{"compound": "trivalent silicon center bonded to two Si and one O near the interface of (001) silicon with a SiO2 interlayer capped by HfO2 (model 2)", "system": "0.5 Å into the Si from interface 1, the upper (001) face of Si against SiO2, total charge 0, reaction: Si• + H2 → Si-H + H", "method": "LC-ωPBE + transition-state theory with a kT/h prefactor", "remark": "one path at one site in one model; the released atom ends up bonded, not free; the same calculation in HSE06 missed its lab check", "log10 of the zero-point-corrected forward rate per second (at 125 °C)": -0.9, "log10 of the zero-point-corrected forward rate per second (at 400 °C)": 5.0, "log10 of the zero-point-corrected reverse rate per second (at 125 °C)": -13.4, "log10 of the zero-point-corrected reverse rate per second (at 400 °C)": -2.4}
{"compound": "third transition state of the Ge-Si bond rupture mechanism in the wet etching of SiGe by aqueous OH⁻ (cluster model Ge(OH)3-SiH3)", "system": "3 further explicit waters, etchant at 1 mol/L, associative path; at this point: H transfer", "method": "B3LYP-D4/C-PCM", "Ge-Si distance (bond to the leaving group) [Å]": 4.135, "magnitude of the imaginary frequency [cm-1]": 1030}
{"compound": "bare RuAl(110) surface", "system": "Mo atom (in Cl2MoO2; bonded to 2 O and 2 Cl, and to 2 Ru of the surface) of reacted MoO2Cl2 (split into Cl2MoO (on Al and Ru) and O (on Al and Ru)), coverage 1.00 per nm²", "method": "RPBE ΔSCF on r²SCAN+rVV10 geometries", "remark": "its lab check passed, but had no case like this; its calibration, in a metal, may not carry over; other products may be lower; less sure for a transition metal in a compound", "core-level Mo 3d5/2 binding energy (from the Fermi level, calibrated to one measured line) [eV]": 229.21}
{"compound": "Mn at the fcc Cu Σ9 (114)[1-10] symmetric tilt GB", "system": "one solute atom per 1.08 nm²", "method": "DFT-r2SCAN", "remark": "this method missed its lab check", "segregation energy from a substitutional site in bulk Cu (negative if bound) (most stable site) [eV]": -0.29}
{"compound": "Ru(0001) with 1 ML of H in fcc hollow sites", "system": "reaction SiMe3(NMe2) → C5H14NSi* + H* (by C-H scission; SiMe3(NMe2) = (dimethylamino)trimethylsilane), 1.01 nm² cell, gas at 10 Pa", "method": "transition-state theory on optB88-vdW//r²SCAN+rVV10", "remark": "r2SCAN+rVV10 missed its lab check on sticking probabilities; a structure isn't fully relaxed; another reaction may be faster; assumes that the H is carried off; the saddle may be that of another motion", "log10 of the net rate per site in s⁻¹, ignoring competing reactions (150 °C)": -8.1, "log10 of the net rate per site in s⁻¹, ignoring competing reactions (250 °C)": -6.7, "log10 of the net rate per site in s⁻¹, ignoring competing reactions (350 °C)": -5.8, "log10 of the net rate per site in s⁻¹, ignoring competing reactions (450 °C)": -5.0}
{"compound": "SiH3CH3 adsorbed on the (10-12) facet of NbSi2 with Si as the terminating layer", "method": "r²SCAN+rVV10//rev-vdW-DF2", "remark": "the same calculation in rev-vdW-DF2 missed its lab check on binding energies", "harmonic free energy of adsorption at 10 Pa (200 °C) [eV]": 0.30, "harmonic free energy of adsorption at 10 Pa (300 °C) [eV]": 0.55, "harmonic free energy of adsorption at 10 Pa (400 °C) [eV]": 0.80}
{"compound": "rhombohedral barium titanium oxide", "system": "copper at an interstitial site", "method": "DD-RSH-CAM", "remark": "a further charge may be stable; a lower state may be missing; this method missed its lab check", "highest stable charge [e]": 3, "lowest stable charge [e]": 0.00}
{"compound": "β-Si3N4(0001) with 6.0 NH2 and 6.0 NH per nm²", "system": "gain peak (mostly the N-H stretch of hydrogen-bonded NH2 bonded to two Si; the higher in wavenumber of 2 such) in the infrared difference spectrum (after less before, reacting groups only, field normal to the surface, 20 cm-1 line width) of the step N-MoF5* + N2H4 → N-MoF4(NHNH2)* + HF (earlier: MoF6 binds at N-H and loses F as HF; one surface proton had also moved), 1.5 nm² cell", "method": "r²SCAN+rVV10", "remark": "such values missed their lab check in r2SCAN+rVV10; the product may have lower forms", "harmonic wavenumber [cm-1]": 3129}
{"compound": "electron-impact ion-pair formation from gas-phase IrH2F giving IrHF⁺ and H⁻", "method": "ωB97M-V//ωB97X-D3(BJ)", "remark": "not checked against measurements", "thermochemical threshold energy at 0 K [eV]": 11.72}
{"compound": "diamond cubic silicon", "space_group": "Fd-3m", "system": "carbon–gallium complex (C_i–Ga_Si), charge 0, spin 1/2, about C2v symmetry, nucleus: Si with 1 C at 1.82 Å and 3 Si at 2.33 to 2.46 Å, 1.82 Å from the atom with the most spin, mean of 2 alike", "method": "DFT-HSE06", "remark": "the isotropic part lacks core polarization", "isotropic ²⁹Si hyperfine coupling a [MHz]": 33.2, "axial ²⁹Si hyperfine coupling b (A∥ = a + 2b) [MHz]": -0.65}
{"compound": "process OsO3F(g) + e⁻ → OsO2F(g) + O⁺(g) + 2e⁻", "method": "B2GP-PLYP-D3(BJ)//ωB97X-D3(BJ)", "remark": "not checked against measurements", "thermochemical threshold energy at 0 K [eV]": 17.47}
{"compound": "reduced-density amorphous InGaZnO4 (ρ = 4.75 g cm⁻³)", "system": "O atom (bonded to 1 In and 2 Ga at 1.83 to 2.12 Å), defect-free, quenched sample 1", "method": "r²SCAN with semicore states", "remark": "such values missed their lab check; a learned potential made the glass", "quadrupole coupling C_Q of ¹⁷O [MHz]": 6.24}
{"compound": "CH3C(CH2)CH2 adsorbed on Al-terminated θ-CuAl2(001)", "method": "RPBE//rev-vdW-DF2", "remark": "the same calculation in rev-vdW-DF2 missed its lab check", "formation energy (against CH4(g) and H2(g)) [eV]": 3.79}
{"compound": "RhCl adsorbate on Rh(111)", "method": "rev-vdW-DF2", "shortest bond from adsorbate Rh to surface Rh [Å]": 2.43, "shortest bond from adsorbate Cl to surface Rh [Å]": 2.42, "Rh-Cl bond length within the adsorbate [Å]": 2.35}
{"compound": "aqueous cleavage of the Si-O bond of Si(OH)-O at a corner of the cage Si4O6, whose other corners bear H (a cluster model of SiO2) by OH⁻", "system": "3 further explicit waters, etchant at 1 mol/L, an alternative to the lowest path found, associative path", "method": "ωB97M-V/C-PCM//B3LYP-D4", "remark": "this method missed its lab check", "Gibbs energy barrier at 25 °C (largest rise from the reactants or any minimum reached first) [kJ/mol]": 64.6}
{"compound": "elementary step cyclo[C(CCH3)CCCHCH]* → cyclo[C(CCH2)CCCHCH]* + H* on the Ni/Si-terminated NiSi(111) surface", "method": "rev-vdW-DF2", "C-H distance in the transition state (breaking bond) [Å]": 1.60, "magnitude of the transition state's imaginary frequency (rigid slab) [cm-1]": 944, "net Bader charge on the adsorbate in the transition state [e]": -2.81, "zero-point correction to the forward barrier [eV]": -0.15}
{"compound": "Rh at an W site in a-W4N", "system": "mean over sites", "method": "DFT-r2SCAN", "remark": "not checked against measurements; a learned potential made the glass", "substitution energy (against bulk Rh and bulk W) [eV]": -0.28}
{"compound": "Mo(110) (clean surface)", "system": "reaction MoCl5 → MoCl4* + Cl* at a full inhibitor layer of methanesulfonic acid (bound by MeSO3H → CH3SO3* + ½ H2; 5.9 per nm²), 1.54 nm² cell", "method": "optB88-vdW//r²SCAN+rVV10", "remark": "not checked against measurements; the adsorbed precursor is ionized, so this holds only at about one per cell; the inhibitors move aside, over an unknown barrier", "activation barrier (from the adsorbed state) [eV]": 2.88}
{"compound": "polar Pca2₁ phase of HfO2 with 3.12 cat.% Co and compensating vacancies on 1.56% of O sites", "system": "stress-free, one quasi-random Hf31CoO63 cell", "method": "DFT-HSE06", "remark": "not checked against measurements", "calculated band gap (counting any defect levels) [eV]": 4.5}
{"compound": "amorphous In-Ga-Zn-O (In:Ga:Zn = 10:1:1)", "system": "O atom (bonded to 3 In; 2.86 Å from the defect) at an O vacancy holding one H (charge +1; as H on metal; the missing O was bonded to 3 In; nearest metals In at 2.1 Å, In at 2.2 Å, In at 2.3 Å, In at 3.5 Å and In at 3.8 Å)", "method": "LAK on r²SCAN geometries", "remark": "such values missed their lab check; a learned potential made the glass", "quadrupole coupling C_Q of ¹⁷O [MHz]": 5.43}
{"compound": "one Ta atom on free-standing monolayer 1H-WS2 with two neighbouring S vacancies in the upper face", "method": "HSE06+rVV10 on r²SCAN+rVV10 geometries", "remark": "the same calculation in r2SCAN+rVV10 missed its lab check; the highest hop lies on one face, not in the crossing", "energy relative to the free atom (at the transition state for passing through) [eV]": -2.14, "energy relative to an adatom on the pristine sheet (at the transition state for passing through) [eV]": 0.03}
{"compound": "aminated monoclinic HfO2(001) slab with 3.8 NH2 and 3.8 OH per nm², both in bridge sites", "system": "surface Hf atom (bonded to 5 O and N, and to N of the adsorbate; 1.2 Å below the adsorbate-free surface's top heavy atom) beside intact adsorbed aniline, coverage 0.95 per nm²", "method": "r²SCAN on r²SCAN+rVV10 geometries", "remark": "the surface is metastable, as it has a lower form", "Bader charge of Hf (ground state) [e]": 2.59, "Bader charge of Hf (with the core hole, counting its charge) [e]": 2.71}
{"compound": "an extra Cu atom in borosilicate glass with four B to 15 Si", "system": "charge 0, mean over cells", "method": "DFT-r2SCAN", "remark": "not checked against measurements; the glass is a bond-switching model", "barrier to migrate 10 Å from its lowest site [eV]": 0.45}
{"compound": "2H-tungsten diselenide", "system": "boron on the tungsten site", "method": "r²SCAN+rVV10 with HSE06 band edges", "remark": "this method missed its lab check on levels", "zero phonon line (electron capture at charge 0) [eV]": 0.88, "relaxation energy (electron capture at charge 0) [eV]": 0.09, "mean phonon energy (electron capture at charge 0) [meV]": 19, "lower bound on the Huang Rhys factor (electron capture at charge 0)": 4.9, "classical barrier to nonradiative capture (electron capture at charge 0) [eV]": 1.63, "emission width at 300 K (electron capture at charge 0) [eV]": 0.17}